Task: estimate the HSE06 result for La3Se2SF3 in R32 (on the lattice of Y3Se2SF3).
Answer: computed Eg 1.90 eV

Q: What does HSE12 give for CuGeP2 in I-42d (+2% biaxial strain in the (001) plane)?
A: The computed Eg is 0.00 eV.

Task: estimate the AM05 result for NiRh5 in P4/mmm (uniaxially strained by +1% along [001]).
Answer: computed Eg 0.00 eV

Task: estimate the HISS result for InFe in P6/mmm.
Answer: computed Eg 0.00 eV

Q: What does r2SCAN0 give for Mg3VO4 in P2/c (-2.4% biaxial strain in the (100) plane)?
A: The computed Eg is 5.00 eV.

Q: What does HSE06 give for Hf2Ti2CN3 in Imm2?
A: The computed Eg is 0.00 eV.

Task: estimate the PBEsol result for RuTi3 in Cmcm.
Answer: computed Eg 0.00 eV

Q: What does LDA give for SnPbIn2Rb2 in P4mm (+5.4% [001]/[110] shear strain)?
A: The computed Eg is 0.00 eV.